Fe<sub>2</sub>Mn<sub>3</sub>Pt<sub>2</sub>Ni (Pmm2) (biaxially strained by +1.5% in the (001) plane) was studied in r2SCAN, where its magnetic moment per atom equals 2.14 μB/atom.